We ran ωB97M-V/SMD//B3LYP-D4 on the first transition state for breaking the Si-N bond of the cluster Si(OH)₃-NHSi(OH)₃ (modelling silicon nitride) with OH⁻ and N(CH₃)₄⁺ in water (3 further explicit waters, etchant at 1 mol/L, its parts already together, associative path; at this point: Si-O forms and H transfer) and found that its Si-N Wiberg bond order (bond to the leaving group) is 0.74, its intrinsic atomic orbital charge on the central Si is 1.82 e, its intrinsic atomic orbital charge on the leaving N is -1.21 e and its Si-O Wiberg bond order (forming bond) is 0.39.
We ran ωB97M-V/SMD//B3LYP-D4 on the third intermediate in breaking the Si-N bond of the silicon nitride model cluster Si(NH₂)₂(OH)-NHSiH₃ with HF₂⁻ ions in water (4 further explicit waters, etchant at 1 mol/L, associative path; at this point: adduct) and found that its Si-N Wiberg bond order (bond to the leaving group) is 0.36, its intrinsic atomic orbital charge on the central Si is 1.81 e, its intrinsic atomic orbital charge on the leaving N is -0.96 e and its Si-F Wiberg bond order (new bond) is 0.49.
When the first transition state in the aqueous cleavage of the Si-N bond of Si(OSiH3)(NH2)2-NHSiH3 (a cluster model of silicon oxynitride) by water (helped by NH3) (3 further explicit waters, etchant at 1 mol/L, associative path; at this point: Si-O forms) is calculated with ωB97M-V/SMD//B3LYP-D4, the Si-N Wiberg bond order (bond to the leaving group) is 0.76, the intrinsic atomic orbital charge on the central Si is 1.76 e, the intrinsic atomic orbital charge on the leaving N is -1.18 e and the Si-O Wiberg bond order (forming bond) is 0.18.
When the first intermediate in the aqueous cleavage of the Si-N bond of SiF2-NH in the ring SiF2NH(SiH2NH)3 (a cluster model of silicon nitride) by water (helped by H3PO4) (3 further explicit waters, etchant at 1 mol/L, associative path; at this point: adduct) is calculated with ωB97M-V/SMD//B3LYP-D4, the Si-N Wiberg bond order (bond to the leaving group) is 0.76, the intrinsic atomic orbital charge on the central Si is 1.87 e, the intrinsic atomic orbital charge on the leaving N is -1.19 e and the Si-O Wiberg bond order (new bond) is 0.45.
When the second transition state in the aqueous cleavage of the Si-N bond of Si(NHSiH3)2(OH)-NHSiH3 (a cluster model of silicon nitride) by acetic acid (3 further explicit waters, etchant at 1 mol/L, associative path; at this point: Si-N breaks) is calculated with ωB97M-V/SMD//B3LYP-D4, the Si-N Wiberg bond order (bond to the leaving group) is 0.20, the intrinsic atomic orbital charge on the central Si is 1.78 e and the intrinsic atomic orbital charge on the leaving N is -0.98 e.
When the first intermediate along the aqueous acid-hydrolysis pathway, with H₃O⁺, for the Si-N bond of SiF₃-NHCH₃ (SiCN cluster) (3 further explicit waters, etchant at 1 mol/L, associative path; at this point: adduct) is calculated with ωB97M-V/SMD//B3LYP-D4, the Si-N Wiberg bond order (bond to the leaving group) is 0.49, the intrinsic atomic orbital charge on the central Si is 2.05 e, the intrinsic atomic orbital charge on the leaving N is -0.63 e and the Si-O Wiberg bond order (new bond) is 0.54.
When the fourth transition state in the aqueous cleavage of the Si-N bond of Si(NH2)F2-N(SiH3)2 (a cluster model of silicon nitride) by HF with HCl (3 further explicit waters, etchant at 1 mol/L, its parts already together, associative path; at this point: H transfer) is calculated with ωB97M-V/SMD//B3LYP-D4, the Si-N Wiberg bond order (bond to the leaving group) is 0.43, the intrinsic atomic orbital charge on the central Si is 1.91 e and the intrinsic atomic orbital charge on the leaving N is -1.10 e.
When the intermediate in the aqueous cleavage of the Si-N bond of Si(OPO(OH)2)(OH)2-NHSiH3 (a cluster model of nitride in phosphoric acid) by HF with HCl (3 further explicit waters, etchant at 1 mol/L, its parts already together, associative path; at this point: adduct) is calculated with ωB97M-V/SMD//B3LYP-D4, the Si-N Wiberg bond order (bond to the leaving group) is 0.43, the intrinsic atomic orbital charge on the central Si is 1.91 e, the intrinsic atomic orbital charge on the leaving N is -0.94 e and the Si-F Wiberg bond order (new bond) is 0.54.